rev-vdW-DF2 run on CH3CH on Pt(111) finished: smallest bond length between C of the adsorbate and Pt of the surface = 2.06 Å, longest carbon-hydrogen bond length in the adsorbate = 1.11 Å, d(C–C) in the adsorbate = 1.50 Å